First-principles data

At the r²SCAN level, ZrTa3Re4 (space group Im-3m) (metal: Zn) shows a reduction limit against Zn of 0.24 V and a capacity for Zn of the first step of reduction of 16 mAh/g.